Simulation summary

According to PBEsol on HSE06 geometries, hafnium on the indium site adjacent to a fluorine interstitial in cubic indium oxide (charge +1, spin 1/2, on the In site with 6 O at a mean 2.19 Å, about C1 symmetry, nucleus: In with 6 O at 2.11 to 2.34 Å, 2.34 Å from the atom with the most spin) (remark: a lower, rearranged state exists; the sign means little, as η is near 1) has an e²Qq/h of ¹¹⁵In of 139 MHz.